Simulation summary

DFT (PBEsol) predicts that monoclinic CoGe (-2.4% (001) biaxial strain, out-of-plane dimension fixed) has an average nearest-neighbor distance of 2.326 Å, a d_min(Ge–first shell) of 2.306 Å and a longest Ge bond length in the first coordination shell of 2.440 Å.
DFT (PBEsol) gives In4Te2SeS (I-4m2) (biaxial ε_∥ = +1.5%, (001) plane) a lattice parameter a of 6.061 Å, a unit-cell parameter c of 11.71 Å, a ρ_calc of 6.372 g/cm^3, an average nearest-neighbor distance of 2.837 Å, a d_min(Te–first shell) of 3.033 Å and a longest Te bond length in the first coordination shell of 3.132 Å.